DFT results

| crystal | space group | case | functional | remark | result | experimental value |
|---|---|---|---|---|---|---|
| orthorhombic WTiO4 | Cmmm | ε_biax = +2% in the (010) plane | PET-OMat-S (machine-learned potential) | doubtful: it relaxed to a cell whose proportions differ from the given one's by over 8% | atomic volume 11.9 Å3/atom | - |
| orthorhombic BaCdOS | Cmcm | - | DFT-r2SCAN | - | harmonic average of the effective mass of holes over crystal directions 0.722 m_e | - |
| monoclinic InBPAs | Pm | - | DFT-r2SCAN | doubtful: the gap is so narrow that the bands may be crossed or inverted | calculated direct gap E_g,dir 0.096 eV | - |
| L12 Pd3Fe | - | ε_biax = +2.4% in the (001) plane | DFT-PBEsol | - | D(E) averaged from about 0.2 eV below to about 0.2 eV above E_F 0.950 states/eV per atom; average v_F 2.965 10⁵ m/s; degree of spin polarisation around E_F -47.50 %; maximum local spin moment 3.261 μ_B; E_strained − E_unstrained 9.950 meV/atom; mean in-plane stress σ_∥ (positive = tensile) 4.467 GPa | unstrained Pd3Fe (AuCu3 type, Pm-3m): ordered moment = 2.73 μB (for Fe, literature value, atomic order possibly incomplete) |